Computed values

* aqueous [Au(NH3)2(H2O)2]³⁺, square planar, singlet: B3LYP-D4/C-PCM with no outer waters gold–nitrogen bond distance for the ammine ligand 2.016 Å, Au–OH₂ distance 2.052 Å